Simulation summary

Task: estimate the DFT-PBEsol result for wurtzite-structure GaN with 8.33% of its cation sites occupied by La ((0001) film, 0% epitaxial strain, one Ga₄₄La₄N₄₈ SQS supercell) (remark: the same calculation in r2SCAN+rVV10 missed its lab check).
Answer: high-frequency dielectric constant perpendicular to the c axis 6.36 and ion-clamped dielectric constant parallel to c 6.51

Task: estimate the ωB97X-D3(BJ) result for gaseous In(OH)⁻ (doublet, anion of: hydroxoindium) (remark: more diffuse functions might bind the anion more).
Answer: net Hirshfeld charge on the In atom -0.54 e, net Hirshfeld charge of the hydroxide ligand -0.46 e, spin population (Hirshfeld) of the indium atom 0.95 and Hirshfeld spin population on the hydroxo ligand 0.04

Task: estimate the ωB97M-V//ωB97X-D3(BJ) result for gaseous SnCl3(OH2) (name: aquatrichlorotin) (remark: not checked against measurements).
Answer: adiabatic electron affinity (optimised anion fragmented but still loosely held together) 4.12 eV

Task: estimate the r²SCAN with half a core hole result for an O atom (neighbours In at 2.12 Å (which has 6 O), In at 2.17 Å (5 O), In at 2.26 Å (6 O), In at 2.27 Å (5 O); 2.76 Å from the defect) at an O vacancy (charge +2; the missing O was bonded to 2 In and 1 Ga; nearest metals In at 2.4 Å, In at 2.5 Å, Ga at 3.0 Å, In at 3.2 Å and Ga at 3.4 Å) in amorphous In-Ga oxide (In:Ga = 3:1) (remark: such values missed their lab check; a learned potential made the glass).
Answer: ΔE_onset (O K-edge XAS, relative to the same atom without the defect) -0.02 eV and shift of the intensity-weighted mean energy of the O K-edge absorption vs. the same atom with the defect absent 0.03 eV

Task: estimate the LAK on r²SCAN geometries result for a Ga atom (bonded to 4 O; 2.62 Å from the defect) at an O vacancy (charge 0; the missing O was bonded to 2 In, 1 Ga and 1 Zn; nearest metals In at 1.7 Å, Zn at 1.9 Å, In at 2.5 Å, Ga at 2.6 Å and Zn at 3.5 Å) in a-InGaZnO (In:Ga:Zn = 4:2:3) (remark: such values missed their lab check; a learned potential made the glass; it may ionize in a larger cell; the sign means little, as η is near 1).
Answer: ⁷¹Ga C_Q 26.9 MHz

Task: estimate the transition-state theory on r²SCAN+rVV10 (no better than guessing on published processes) result for the initial uptake of tetrakis(tert-butoxo)hafnium after the inhibitor 3-hexyne (100 Pa; a full layer wherever it stays) on bare W(110) vs. amorphous Si₃N₄ (4.3 nm⁻² NH₂, 4.3 nm⁻² NH) (gas-phase precursor at a pressure of 10 Pa) (remark: this method missed its lab check on sticking probabilities; first steps on ideal surfaces, not a film's selectivity; one patch of a glass that a learned potential made; the slab has a lower form; this approach missed its lab check on selectivity; uptake on W(110) is rough).
Answer: base-10 logarithm of the uptake rate on W(110) relative to Si₃N₄ at 150 °C -32.4, base-10 logarithm of the uptake rate on W(110) relative to Si₃N₄ at 250 °C -27.0 and base-10 logarithm of the uptake rate on W(110) relative to Si₃N₄ at 350 °C -22.8

Q: What does RPBE//r²SCAN+rVV10 give for the reaction CH3Cl(g) → CH3* + Cl* (dissociative adsorption; CH3 goes to the Si atom and Cl to the C atom) at an atom of a step's edge and the lower terrace's nearest (bare Si and bare C) on bilayer-stepped 4H-SiC(0001̄), otherwise H-saturated (A = 2.62 nm² per surface cell) (remark: r2SCAN+rVV10 missed its lab check on barriers; a lower path may exist)?
A: The energy barrier measured from the adsorbed state is 0.61 eV, the transition state energy with respect to the isolated reactants is 0.56 eV and the barrier for the reverse reaction is 2.11 eV.

Task: estimate the PBEsol + dilute-defect thermodynamics result for Al vacancy in Al3Zr [I4/mmm] (site of multiplicity 4 and symmetry mmm., D023 structure) (remark: the same calculation in r2SCAN missed its lab check on diffusion in compounds).
Answer: effective defect formation energy E_f,eff from the local Arrhenius slope of concentration at 300 °C, stoichiometric compound 1.72 eV, effective formation energy at 300 °C with 0.2 at.% excess Al 2.19 eV and effective formation energy at 300 °C with 0.2 at.% excess Zr 1.33 eV

Task: estimate the scalar-relativistic MP2 result for an isolated pair of neutral Br and Tl atoms (lowest electronic state found, relative to the separate atoms) (remark: not checked against measurements).
Answer: interaction energy ΔE_int at 0.5 Å 3369.9 eV, interaction energy ΔE_int at 0.6 Å 1809.1 eV, interaction energy ΔE_int at 0.7 Å 1053.7 eV, interaction energy ΔE_int at 0.8 Å 640.3 eV, interaction energy ΔE_int at 0.9 Å 394.3 eV and interaction energy ΔE_int at 1 Å 245.7 eV

Task: estimate the RPBE on rescaled r²SCAN geometries result for an extra H atom in amorphous MoN (in one cell, at the highest saddle of the easiest endless path, with nearby atoms N 1.63, Mo 1.76, Mo 1.95, Mo 2.18 Å away, without zero-point energy) (remark: not checked against measurements; for H in metallic glasses such barriers are mostly above the measured ones; a learned potential made the glass).
Answer: activation energy Qp for permeation from gaseous H₂ on a per-atom basis 1.18 eV and diffusion activation energy 1.33 eV

Q: What does r²SCAN-D4//ωB97X-D3(BJ) give for the polar dissociation of an isolated Nb(NH₂)₂ molecule to Nb(NH₂)⁺ and NH₂⁻ by electron impact (remark: not checked against measurements)?
A: The 0 K thermochemical limit for the reaction is 10.03 eV.

Q: What does B2GP-PLYP-D3(BJ)//ωB97X-D3(BJ) give for the gas-phase dissociative ionization e⁻ + 4-FC6H4NH2 → C6H5FN⁺ (SMILES [NH]c1ccc(F)cc1) + H + 2 e⁻ (parent molecule: 4-fluoroaniline) (remark: this method's mean absolute error is over its lab check's limit)?
A: The 0 K thermochemical limit for the reaction is 11.63 eV.

Task: estimate the r²SCAN with a full core hole result for an O atom (neighbours Zn at 2.02 Å (which has 4 O), In at 2.11 Å (5 O), In at 2.12 Å (5 O), In at 2.27 Å (5 O); 2.54 Å from the defect) at an O vacancy (charge +2; the missing O was bonded to 3 In; nearest metals In at 2.1 Å, In at 2.2 Å, In at 2.2 Å, Zn at 3.0 Å and In at 3.2 Å) in InGaZnO₄ in the amorphous state (broadening width 1 eV, energies corrected to reproduce the experimental peak in ZnO) (remark: such values missed their lab check; a learned potential made the glass).
Answer: rising-edge energy at 0.25 Mb in the O K-edge absorption spectrum 531.53 eV, E_centroid (O K-edge XAS, 528–548 eV) 538.27 eV, 1st peak energy in O K-XANES (of 3 peaks) 533.5 eV, hν at the 2nd of 3 O K-edge absorption maxima 536.8 eV and O K-edge absorption peak energy (3rd of 3 peaks) 542.4 eV

Q: What does dielectric-dependent r²SCAN hybrid on r²SCAN geometries give for C on As's site at the Ga core of the 30° Shockley partial in GaAs [F-43m] (Burgers vector 1/6⟨112⟩, line along ⟨110⟩, glide plane (111), core structure: glide set, with its core atoms paired along the line, one defect per 16.0 Å of line) (remark: the same calculation in r2SCAN missed its lab check in Si; includes the potential of a charged line, which depends on the cell)?
A: The dislocation binding energy with the Fermi level at the middle of the band gap, positive if attractive, defect charge -1 in the bulk and +1 at the dislocation core is 0.26 eV.

Task: estimate the ωB97M-V//ωB97X-D3(BJ) result for the loss of Cl⁻ from CoFCl₂ on gas-phase electron attachment to leave neutral CoFCl (remark: not checked against measurements).
Answer: 0 K thermochemical limit for the reaction -1.76 eV

Q: What does rev-vdW-DF2 give for an ordered monolayer of the amine C18H39N (R-NH2 → RNH2*, R = octadecyl) on pristine (001) facet of monoclinic-phase WO₃ (remark: this kind of calculation missed its lab check)?
A: The packing density with the lower energy per molecule (1.84 vs. 3.69) is 3.69 molecules/nm².

Q: What does ωB97M-V//r²SCAN+rVV10 give for the reaction [C2H3O2]* + RuCp2 → C5H5* + [C2H3O2]Ru(C5H5) (RuCp2 = bis(cyclopentadienyl)ruthenium) at a full inhibitor layer of acetic acid (bound by AcOH + OH* → C2H3O2* + H2O; 0.7 per nm²) on SiOCH, modeled as methylated amorphous SiO₂ with 2.8 Si-CH₃ and 1.4 OH per nm² (A = 1.45 nm² per cell) (remark: not checked against measurements; one patch of a glass that a learned potential made; the slab may have a lower form)?
A: The overall reaction energy, separated reactants to separated products is 2.85 eV.

Q: What does transition-state theory on optB88-vdW//r²SCAN+rVV10 give for tricarbonyl(trimethylenemethane)ruthenium adsorbed on a full inhibitor layer of butyltrihydroxysilane (bound by Si(nBu)(OH)3 → SiC4H11O3* + ½ H2; 5.6 per nm²) on bare TiN(100) surface (in-plane cell area 1.78 nm², pressure of the gas 10 Pa) (remark: not checked against measurements; its electronic state is in doubt; with estimated vibrations)?
A: The log₁₀ of the equilibrium fractional surface coverage of the undissociated molecule at 250 °C, reactions excluded is -9.8.

Task: estimate the RPBE at r²SCAN's lattice result for N on O's site next to a vacancy of O in β-Ga2O3 [C2/m] (charge -1, at a 4-fold site of O and a 3-fold site of O, C1 symmetry, local vibrational mode: the only one, mainly a stretch of Ga-N) (remark: its lab check passed, but had no case like this; may lie within the host's longitudinal optical band).
Answer: ω_harm 835 cm^-1

Task: estimate the r²SCAN+rVV10 result for Sn:ZrO₂, tetragonal P42/nmc, 3.12% cation-site substitution with 1.56% O-site vacancies that are not charge-compensated (unstressed, disorder represented by a single Zr₃₁SnO₆₃ quasirandom cell) (remark: this method missed its lab check).
Answer: ΔE relative to the polar Pca2_1 phase 17.9 meV per formula unit

Q: What does ωB97M-V//ωB97X-D3(BJ) give for gaseous Hf(CH3O)3(HCHO)?
A: The ground-state spin multiplicity is 2.

Q: What does PBE0-D3(BJ)//ωB97X-D3(BJ) give for the gas-phase ion-pair formation e⁻ + Zn(NCO)2 → Zn(NCO)⁺ + NCO⁻ + e⁻ (remark: not checked against measurements)?
A: The 0 K thermochemical limit for the reaction is 9.84 eV.

Task: estimate the ωB97M(2)//PBE0-D3(BJ) result for the gas-phase reaction HfCpEt3 → HfCpEt2 + Et (remark: not checked against measurements).
Answer: bond-breaking enthalpy at 298 K 309.5 kJ/mol

Q: What does ωB97M(2)//PBE0-D3(BJ) give for the gas-phase reaction Ir(MeCp)(chd) → Ir(chd) + MeCp (chd: 1,3-cyclohexadiene) (remark: not checked against measurements)?
A: The ΔHr(T = 298 K) is 556.3 kJ/mol.

Q: What does r²SCAN+rVV10 give for antipolar orthorhombic (Pbca) ZrO2 with Ba on 3.12% of the cation sites and compensating vacancies on 1.56% of the O sites (clamped to the polar phase's (111) plane at 0% biaxial strain, in its own lowest orientation, one quasi-random Zr31BaO63 cell)?
A: The effective coordination number of barium is 7.2, the mean bond length at Ba sites is 2.619 angstrom, the effective coordination number of zirconium is 6.7, the mean bond length at Zr sites is 2.148 angstrom, the effective coordination number of oxygen is 3.3 and the mean bond length at O sites is 2.147 angstrom.

Q: What does a collision-limit estimate on ωB97M-V//PBE0-D3(BJ) give for the gas-phase reaction Ge(OMe)4 → Ge(OMe)3 + OMe (remark: not checked against measurements)?
A: The log10 k∞ (s⁻¹), upper bound, 200 °C is -21.4, the log10 k∞ (s⁻¹), upper bound, 300 °C is -14.2 and the log10 k∞ (s⁻¹), upper bound, 400 °C is -9.2.

Q: What does LAK + Landauer transport give for Ti impurity at the hcp Ru (112̄1)[11̄00] symmetric tilt GB (sitting substitutionally on Ru positions, solute excess counted as 2.39 solute atoms per nm²) (remark: the same calculation in r2SCAN missed its lab check on pure metals' clean boundaries; may not be converged)?
A: The ΔγGB (specific resistance change from the clean GB) is 0.118 fΩ m², the RA is 0.515 fΩ m², the mean electron reflection probability is 44.7 % and the ballistic Landauer conductance per unit area is 0.8680 ×10¹⁵ S/m².

Task: estimate the ωB97M-V//ωB97X-D3(BJ) (ωB97X-V for some structures) result for the gas-phase reaction Ru(cymene) + Si(OH)(NH2)3 → RuH(OSi(NH2)3)(cymene) (second reactant: a molecular model of a silanol on nitride; surface modeled: silicon nitride; cymene: p-cymene) (remark: not checked against measurements).
Answer: ΔHr(T = 298 K) -163.7 kJ/mol, reaction Gibbs free energy (T = 100 °C, p = 1 bar) -83.0 kJ/mol, reaction Gibbs free energy (T = 200 °C, p = 1 bar) -60.2 kJ/mol, reaction Gibbs free energy (T = 300 °C, p = 1 bar) -37.2 kJ/mol and reaction Gibbs free energy (T = 400 °C, p = 1 bar) -14.3 kJ/mol

Task: estimate the LAK on r²SCAN geometries result for a Ga atom (bonded to 5 O; 2.79 Å from the defect) at an O vacancy (charge 0; the missing O was bonded to 1 In, 1 Ga and 2 Zn; nearest metals Ga at 1.7 Å, In at 1.9 Å, Zn at 2.0 Å, Zn at 2.6 Å and Ga at 2.8 Å) in a-InGaZnO (In:Ga:Zn = 2:1:3) (remark: such values missed their lab check; a learned potential made the glass; it may ionize in a larger cell).
Answer: ⁷¹Ga C_Q 15.2 MHz

Task: estimate the DFT-r2SCAN result for orthorhombic Pca2_1 Hf₀.₅Zr₀.₅O₂ with Gd and Ti on 6.25% and 3.12% of the cation sites and compensating V_O on 1.56% of the O sites (zero external stress, one special quasi-random Zr₁₅Hf₁₄Gd₂TiO₆₃ cell, domain-wall-free switching with interchange of the spacer and polar layers) (remark: not checked against measurements).
Answer: barrier height for polarization switching 32.8 meV per formula unit, relative energy of the reversed state (initial state = 0, dopants not redistributed) 7.7 meV per formula unit and spontaneous polarization Ps (half the switched charge along c) 45.9 μC cm⁻²

Task: estimate the transition-state theory on CCSD(T)//PBE0-D3(BJ) result for the gas-phase reaction SnH3Et → SnH4 + C2H4 (remark: not checked against measurements).
Answer: log10 of the high-pressure-limit unimolecular rate constant k∞ in s⁻¹ at 200 °C -26.4, log10 of the high-pressure-limit unimolecular rate constant k∞ in s⁻¹ at 300 °C -19.5 and log10 of the high-pressure-limit unimolecular rate constant k∞ in s⁻¹ at 400 °C -14.6

Task: estimate the HSE06+rVV10 on r²SCAN+rVV10 geometries result for an Mg adatom on suspended graphene with a double vacancy in which 4 of the edge carbons are substituted by N (remark: the same calculation in r2SCAN+rVV10 missed its lab check).
Answer: adsorption energy at the most stable site, relative to the isolated atom (positive = bound) 5.93 eV and lowest-energy-site energy with respect to an adatom on the pristine monolayer -5.76 eV